H–Si bond scission in adsorbed SiH to give adatoms on fluorine-precovered Ru(0001) (11.8 F atoms/nm²), surface cell area 1.02 nm² | r2SCAN+rVV10//rev-vdW-DF2 (remark: not checked against measurements; an adsorbed state may be short-lived) | reaction energy at infinite separation of the adsorbed species 0.59 eV
hydroxylated monoclinic HfO2(-111), with 2.3 terminal OH, 2.3 bridging OH and 2.3 H2O per nm², reaction O-H* + BCl3 → O-BCl2* + HCl (first ligand exchange), 1.31 nm² cell | rev-vdW-DF2//r2SCAN+rVV10 (remark: not checked against measurements; other bonds change too) | reaction energy from separated reactants to separated products -1.53 eV
the reaction CH3CHCHN(CH3)CH3* → N(CH3)2* + CH3CHCH* on Ni/Si-terminated NiSi(010) (axes b < a < c) | r2SCAN+rVV10//rev-vdW-DF2 (remark: not checked against measurements) | reaction energy at infinite separation of the adsorbed species -0.62 eV
(111) surface of germanium with one Cl atop every top-layer Ge atom, etch step (*Ge)GeCl3 + *Ge-Cl → *Ge-*Ge + GeCl4(g), where the two that stay were already bonded before the step (GeCl4 leaving, with a neighbour's Cl; once the site has reacted with 2 HCl), 1.25 nm² surface cell | HSE06-D3(BJ)//r2SCAN+rVV10 (remark: r2SCAN+rVV10 missed its lab check on desorption; includes the strain of a crowded layer) | ΔEr for forming the separated products 0.43 eV
the reaction Al(CH3)2Cl2* → Al(CH3)2Cl* + Cl* on Al/Cu-terminated θ-CuAl2(101) | RPBE//rev-vdW-DF2 (remark: this method puts whole depositions too far uphill) | reaction energy at infinite separation of the adsorbed species -0.28 eV
Hf(NH2)Br4* → Hf(NH2)Br3* + Br* on Hf/N-terminated HfN(100) | RPBE//rev-vdW-DF2 (remark: this method puts whole depositions too far uphill) | reaction energy at infinite separation of the adsorbed species -0.58 eV
the reaction Co(tmeda)Cl2* + AlH3* → Co(tmeda)Cl* + AlH3Cl* on Co(0001), tmeda: tetramethylethylenediamine | RPBE//rev-vdW-DF2 (remark: this method puts whole depositions too far uphill; a bond is so stretched that an adsorbate may be little more than its pieces; a pose with a barely broken bond is lower) | reaction energy at infinite separation of the adsorbed species -1.18 eV
Si28B6P4O75 glass (a borophosphosilicate with Si, B and P in the atomic proportions 14:3:2), reaction Si-O + H2S → Si-SH + H-O of one molecule with one Si-O bond, single site chosen for a low-energy product: bond length 1.6 Å, Si under attack bound to 4 O, departing O bound to 1 B and 1 Si with a bond angle of 140° | PBE0-D3(BJ) on r2SCAN+rVV10 geometries (remark: the same calculation in r2SCAN+rVV10 missed its lab check on reaction energies; the glass is a bond-switching model) | energy of reaction from the separated gas molecule and glass, negative when energetically favored 0.02 eV